## Mo3Te2SSe3 in Cm
r²SCAN+rVV10 results
formation energy: -0.65 eV/atom

## Cs1 H2 O3 P1 S1 in Cm
MS0 results
formation energy: -1.62 eV/atom

## Cu2SnGeO6 in Pmm2
GGA-PBEsol results
remark: not the ground state; doubtful: it includes the strain energy of another functional's geometry
formation energy: -1.05 eV/atom

## Pt1 S4 Se2 Sn3 Te2 in P1
r²SCAN+D3(BJ) results
formation energy: -0.44 eV/atom

## Au1 Li1 Pt4 Zn6 in I4/mmm
GGA-PBEsol results
formation energy: -0.49 eV/atom

## S5 Sn3 Te1 in P31m
r²SCAN+rVV10 results
formation energy: -0.50 eV/atom

## I6 In2 La1 Rb1 in R3
GGA-PBEsol results
formation energy: -1.23 eV/atom

## Bi1 Ir1 La1 O6 in P312
HSE06 results
formation energy: -1.57 eV/atom